DFT results

| crystal | space group | method | density [g/cm^3] | decomposition energy (negative if stable) [meV/atom] | cohesive energy per atom [eV per atom] | electronic DOS g(EF) [per eV per atom] |
|---|---|---|---|---|---|---|
| Cs-Pt-Zn compound CsPt2Zn3 | Cmcm, #63 | DFT (r2SCAN) | 9.23 | 27 | 3.19 | 0.24 |